Calculated properties

Task: estimate the DD-PBE0 result for interstitial hydrogen in amorphous indium gallium zinc oxide (In:Ga:Zn = 2:3:1) (E<sub>F</sub> at the CBM, referenced to ½H<sub>2</sub>) (remark: a learned potential made the glass; not checked against measurements; some of its traps are shallow in r2SCAN, and may ionise in a larger cell).
Answer: standard deviation over sites of the formation energy (charge -1) 0.47 eV

Q: What does DD-PBE0 give for N on O's site in amorphous In-Zn oxide (In:Zn = 5:1) (Fermi level at the conduction band minimum, against ½N2 and ½O2) (remark: a learned potential made the glass; not checked against measurements, and a related check on crystals missed)?
A: The standard deviation over sites of the formation energy (charge +1) is 0.43 eV and the standard deviation over sites of the formation energy (charge -1) is 0.26 eV.

Q: What does DD-PBE0 give for substitutional N at the O site in amorphous In<sub>2</sub>O<sub>3</sub> (at E<sub>F</sub> = E<sub>CBM</sub>, against ½N<sub>2</sub> and ½O<sub>2</sub>) (remark: a learned potential made the glass; not checked against measurements, and a related check on crystals missed; a single hole may be bound too weakly)?
A: The standard deviation over sites of the formation energy (charge 0) is 0.28 eV.

Task: estimate the HSE06 hybrid DFT result for substitutional N at the O site in a-InGaZnO with In:Ga:Zn = 2:2:1 (at E<sub>F</sub> = E<sub>CBM</sub>, against ½N<sub>2</sub> and ½O<sub>2</sub>) (remark: a learned potential made the glass; not checked against measurements, and a related check on crystals missed).
Answer: standard deviation over sites of the formation energy (charge +1) 0.40 eV and standard deviation over sites of the formation energy (charge -1) 0.32 eV

Task: estimate the HISS result for two hydrogen atoms substituting for one oxygen atom in a low-density amorphous InGaZnO<sub>4</sub> model (5.53 g/cm³) (at E<sub>F</sub> = E<sub>CBM</sub>, against ½O<sub>2</sub> and ½H<sub>2</sub>) (remark: a learned potential made the glass; not checked against measurements).
Answer: standard deviation over sites of the formation energy (charge +2) 0.47 eV and standard deviation over sites of the formation energy (charge 0) 0.44 eV

Task: estimate the r2SCAN meta-GGA result for a single H trapped at an O vacancy in amorphous In–Zn–O with an In:Zn cation ratio of 1:2 (at E<sub>F</sub> = E<sub>CBM</sub>, against ½O<sub>2</sub> and ½H<sub>2</sub>) (remark: a learned potential made the glass; not checked against measurements; some of its traps are shallow in r2SCAN, and may ionise in a larger cell).
Answer: standard deviation over sites of the formation energy (charge -1) 0.46 eV

Q: What does HISS give for substitutional Cl on the O site in amorphous In-Ga-O (In:Ga = 3:1) (at E<sub>F</sub> = E<sub>CBM</sub>, against ½Cl<sub>2</sub> and ½O<sub>2</sub>) (remark: a learned potential made the glass; not checked against measurements; some sites trap no further electrons)?
A: The standard deviation over sites of the formation energy (charge +1) is 0.41 eV.

Task: estimate the HSE06 (relaxed in HSE06) result for one H atom captured in an O vacancy in a-InSnZnO_x (In:Sn:Zn = 3:1:2) (at E<sub>F</sub> = E<sub>CBM</sub>, against ½O<sub>2</sub> and ½H<sub>2</sub>) (remark: a learned potential made the glass; not checked against measurements; some of its traps are shallow in r2SCAN, and may ionise in a larger cell).
Answer: standard deviation over sites of the formation energy (charge -1) 0.84 eV

Task: estimate the r2SCAN meta-GGA result for interstitial fluorine in amorphous indium gallium zinc oxide (In:Ga:Zn = 10:1:1) (E<sub>F</sub> at the CBM, referenced to ½F<sub>2</sub>) (remark: a learned potential made the glass; not checked against measurements).
Answer: standard deviation over sites of the formation energy (charge -1) 0.29 eV

Task: estimate the HSE06 hybrid DFT result for one H atom captured in an O vacancy in a-InGaZnO_x (In:Ga:Zn = 3:2:1) (at E<sub>F</sub> = E<sub>CBM</sub>, against ½O<sub>2</sub> and ½H<sub>2</sub>) (remark: a learned potential made the glass; not checked against measurements; some of its traps are shallow in r2SCAN, and may ionise in a larger cell).
Answer: standard deviation over sites of the formation energy (charge -1) 0.43 eV

Task: estimate the DD-PBE0 result for interstitial hydrogen in amorphous indium gallium zinc oxide (In:Ga:Zn = 1:3:2) (E<sub>F</sub> at the CBM, referenced to ½H<sub>2</sub>) (remark: a learned potential made the glass; not checked against measurements).
Answer: standard deviation over sites of the formation energy (charge +1) 0.23 eV and standard deviation over sites of the formation energy (charge -1, counting only the hydride at -1) 0.23 eV

Q: What does HISS give for interstitial H in amorphous In-Ga-Zn oxide (In:Ga:Zn = 5:1:6) (Fermi level at the conduction band minimum, against ½H2) (remark: a learned potential made the glass; not checked against measurements; some of its traps are shallow in r2SCAN, and may ionise in a larger cell)?
A: The standard deviation over sites of the formation energy (charge -1) is 0.46 eV.

Q: What does HSE06 (relaxed in HSE06) give for substitutional F on the O site in amorphous In-Ga-O (In:Ga = 1:5) (at E<sub>F</sub> = E<sub>CBM</sub>, against ½F<sub>2</sub> and ½O<sub>2</sub>) (remark: a learned potential made the glass; not checked against measurements)?
A: The standard deviation over sites of the formation energy (charge +1) is 0.47 eV.

Task: estimate the r2SCAN meta-GGA result for an O vacancy occupied by two H in amorphous In-Ga-Zn oxide with In:Ga:Zn = 1:2:1 (at E<sub>F</sub> = E<sub>CBM</sub>, against ½O<sub>2</sub> and ½H<sub>2</sub>) (remark: a learned potential made the glass; not checked against measurements).
Answer: standard deviation over sites of the formation energy (charge +2) 0.34 eV and standard deviation over sites of the formation energy (charge 0) 0.33 eV

Task: estimate the HSE06 hybrid DFT result for N on O's site in amorphous In-Ga-Zn oxide (In:Ga:Zn = 5:1:3) (Fermi level at the conduction band minimum, against ½N2 and ½O2) (remark: a learned potential made the glass; not checked against measurements, and a related check on crystals missed; a single hole may be bound too weakly).
Answer: standard deviation over sites of the formation energy (charge 0) 0.25 eV

Q: What does r2SCAN meta-GGA give for an O vacancy occupied by two H in amorphous In-Ga-Zn oxide with In:Ga:Zn = 2:1:3 (at E<sub>F</sub> = E<sub>CBM</sub>, against ½O<sub>2</sub> and ½H<sub>2</sub>) (remark: a learned potential made the glass; not checked against measurements)?
A: The standard deviation over sites of the formation energy (charge +2) is 0.53 eV and the standard deviation over sites of the formation energy (charge 0) is 0.49 eV.

Q: What does HSE06 (relaxed in HSE06) give for substitutional N at the O site in a-InGaZnO with In:Ga:Zn = 1:1:2 (at E<sub>F</sub> = E<sub>CBM</sub>, against ½N<sub>2</sub> and ½O<sub>2</sub>) (remark: a learned potential made the glass; not checked against measurements, and a related check on crystals missed)?
A: The standard deviation over sites of the formation energy (charge +1) is 0.52 eV, the standard deviation over sites of the formation energy (charge 0) is 0.19 eV and the standard deviation over sites of the formation energy (charge -1) is 0.28 eV.

Q: What does DD-PBE0 give for substitutional Cl at the O site in a-InGaZnO with In:Ga:Zn = 2:1:2 (at E<sub>F</sub> = E<sub>CBM</sub>, against ½Cl<sub>2</sub> and ½O<sub>2</sub>) (remark: a learned potential made the glass; not checked against measurements)?
A: The standard deviation over sites of the formation energy (charge +1) is 0.42 eV.

Q: What does HISS give for an O vacancy holding one H in amorphous In-Ga oxide (In:Ga = 1:2) (Fermi level at the conduction band minimum, against ½O2 and ½H2) (remark: a learned potential made the glass; not checked against measurements)?
A: The standard deviation over sites of the formation energy (charge +1) is 0.39 eV.

Task: estimate the HSE06 hybrid DFT result for fluorine interstitial defect in a-In-Zn-O, In/Zn = 1/5 (E<sub>F</sub> at the CBM, referenced to ½F<sub>2</sub>) (remark: a learned potential made the glass; not checked against measurements).
Answer: standard deviation over sites of the formation energy (charge -1) 0.36 eV

Q: What does HISS give for an O vacancy in amorphous In-Ga-Zn oxide (In:Ga:Zn = 4:1:1) (Fermi level at the conduction band minimum, against ½O2) (remark: a learned potential made the glass; not checked against measurements)?
A: The standard deviation over sites of the formation energy (charge +2) is 0.64 eV.

Task: estimate the HSE06 (relaxed in HSE06) result for two H sitting in one O vacancy of amorphous Ga-Zn oxide having Ga:Zn = 1:5 (at E<sub>F</sub> = E<sub>CBM</sub>, against ½O<sub>2</sub> and ½H<sub>2</sub>) (remark: a learned potential made the glass; not checked against measurements).
Answer: standard deviation over sites of the formation energy (charge +2) 0.35 eV and standard deviation over sites of the formation energy (charge 0) 0.63 eV

Task: estimate the HSE06 (relaxed in HSE06) result for an O vacancy holding one H in amorphous In-Ga-Zn oxide (In:Ga:Zn = 2:1:1) (Fermi level at the conduction band minimum, against ½O2 and ½H2) (remark: a learned potential made the glass; not checked against measurements; some of its traps are shallow in r2SCAN, and may ionise in a larger cell).
Answer: standard deviation over sites of the formation energy (charge -1) 0.50 eV

Q: What does HSE06 (relaxed in HSE06) give for interstitial oxygen in amorphous indium gallium zinc oxide (In:Ga:Zn = 4:2:3) (E<sub>F</sub> at the CBM, referenced to ½O<sub>2</sub>) (remark: a learned potential made the glass; not checked against measurements, and a related check on crystals missed)?
A: The standard deviation over sites of the formation energy (charge 0) is 0.17 eV, the standard deviation over sites of the formation energy (charge -1) is 0.37 eV and the standard deviation over sites of the formation energy (charge -2) is 0.52 eV.